At the DFT (LDA) level, Tl₃Ga₃SeS₂Te₃ [P1] (remark: doubtful: the gap is so narrow that the bands may be crossed or inverted) shows a theoretical direct band gap of 0.490 eV.
According to DFT (r2SCAN), Na2CdHfSe2Te2 [Fmm2] has a wavenumber of the lowest-lying optical phonon at the Brillouin zone centre (negative if imaginary) of 36.07 cm⁻¹.